Crystal & Symmetry & Case & Functional & Remark & Result \\
\hline
orthorhombic Cu$_3$Al & Pmmn & V_Cu-V_Al divacancy, cell chosen so that a < b & r²SCAN & not checked against measurements; its lowest form is 2 × Cu vacancy plus Cu on Al's site; a lower path may exist & migration volume along b 2.7 Å^3; ν$_0$ (Vineyard), b-axis hop 9.4 THz; absolute value of the imaginary vibrational frequency of the transition state for the hop along b 3.6 THz \\
orthorhombic TiSi & Pnma & interstitial silicon & r²SCAN & not checked against measurements & migration volume along b 5.2 Å^3; ν$_0$ (Vineyard), b-axis hop 15 THz; absolute value of the imaginary vibrational frequency of the transition state for the hop along b 3.9 THz \\
orthorhombic RhSi & Pnma & interstitial silicon & r²SCAN & not checked against measurements & migration volume along b 1.3 Å^3; ν$_0$ (Vineyard), b-axis hop 1.7 THz; absolute value of the imaginary vibrational frequency of the transition state for the hop along b 4.2 THz \\
orthorhombic ZrSi & Cmcm & V_Zr-V_Si divacancy & r²SCAN & not checked against measurements; a lower path may exist & migration volume along b 4.6 Å^3; ν$_0$ (Vineyard), b-axis hop 16 THz; absolute value of the imaginary vibrational frequency of the transition state for the hop along b 2.0 THz \\
orthorhombic Ni$_2$Si & Pnma & substitutional Si on the Ni sublattice paired with a single Ni vacancy & r²SCAN & not checked against measurements & ΔV$_m$ along a 3.9 Å^3; Vineyard prefactor for migration along a 3.5 THz; imaginary mode frequency at the transition state (absolute value), hop along a 3.3 THz \\
cubic Mo & Im-3m & single vacancy & r²SCAN & not checked against measurements & migration volume 0.2 Å^3; attempt frequency from Vineyard theory 16 THz; magnitude of the imaginary frequency at the saddle point 1.6 THz \\
orthorhombic ZrSi$_2$ & Cmcm & interstitial silicon & r²SCAN & not checked against measurements & migration volume along b 2.5 Å^3; ν$_0$ (Vineyard), b-axis hop 17 THz; absolute value of the imaginary vibrational frequency of the transition state for the hop along b 2.7 THz \\
tetragonal Os$_2$Al$_3$ & I4/mmm & substitutional Os on the Al sublattice paired with a single Al vacancy & r²SCAN & not checked against measurements; its lowest form is Os vacancy plus 2 × Os on Al's site; uses lower magnetic states in which it wasn't relaxed & activation volume of migration in the basal plane -1.9 Å^3; Vineyard prefactor of the jump rate, basal-plane hop 250 THz; absolute value of the imaginary vibrational frequency at the transition state for diffusion within the basal plane 4.5 THz \\
PdSi & Pnma & Pd vacancy & r²SCAN & not checked against measurements & migration volume along b 1.4 Å^3; ν$_0$ (Vineyard), b-axis hop 36 THz; absolute value of the imaginary vibrational frequency of the transition state for the hop along b 2.4 THz \\
monoclinic CuAl & C2/m & vacant copper site, lattice parameter β = 125 deg & r²SCAN & not checked against measurements; the path runs obliquely to this direction & migration volume along c 2.6 Å^3; Vineyard prefactor of the jump rate, c-axis hop 22 THz; magnitude of the imaginary frequency at the saddle point along c 3.3 THz \\
cubic RuAl & Pm-3m & vacant aluminum site & r²SCAN & not checked against measurements; its lowest form is Ru vacancy plus Ru on Al's site; uses lower magnetic states in which it wasn't relaxed & migration volume -0.1 Å^3; attempt frequency from Vineyard theory 59 THz; magnitude of the imaginary frequency at the saddle point 2.2 THz \\
Ru2Si & Pnma & Si on Ru's site paired with one Ru vacancy & r²SCAN & not checked against measurements; a lower path may exist & migration volume along c 1.4 Å^3; Vineyard prefactor of the jump rate, c-axis hop 8.4 THz; magnitude of the imaginary frequency at the saddle point along c 3.6 THz \\